Calculated properties

formula	system	theory	remark	E_pot − E_pot(slab at rest, projectile at ∞) [eV]
clean W(100)	one impact of a neutral 8 eV He atom, incident along the normal, on a line that passes 1.87 Å from W at the top and 1.94 Å from W at the top, slab at 0 K, at the moment of the greatest force on the projectile	RPBE on r2SCAN geometries	not checked against measurements; one trajectory, not a mean	7.96
clean Pt(111)	one impact of a neutral 14.3 eV Xe atom, target at 0 K, bombarded at 45° to the normal, line of incidence 1.72 and 1.99 Å from two Pt atoms in the top surface plane, when the incident particle experiences the largest force	RPBE on r2SCAN geometries	not checked against measurements; one trajectory, not a mean	4.57
bare monoclinic HfO2(-111)	one impact of a neutral 25 eV Ar atom, incident along the normal, aimed at a point 0.1 Å from the highest atom, which is O, on a line that passes 0.10 Å from O at the top and 1.82 Å from Hf 0.9 Å below the top, slab at 0 K, at the moment of the greatest force on the projectile	r2SCAN+rVV10 on r2SCAN geometries	not checked against measurements; one trajectory, not a mean	9.88
(2×1)-reconstructed silicon (100) surface with one bromine atom bonded to each dimer atom	one impact of a neutral 25 eV Ar atom, incident along the normal, on a line that passes 0.93 Å from Br 2.1 Å above the top and 0.70 Å from Si at the top, slab at 0 K, at the moment of the greatest force on the projectile	RPBE on r2SCAN geometries	not checked against measurements; one trajectory, not a mean	13.29